{"formula": "Ti5Mo4", "sg": "P-3m1", "case": "+1.2% biaxial strain in the (10-10) plane", "xc": "HSE03", "density of states within about 0.2 eV of the Fermi level [states/eV per atom]": 0.898, "energy relative to the unstrained cell [meV/atom]": 3.588, "mean in-plane stress, positive in tension [GPa]": 2.725}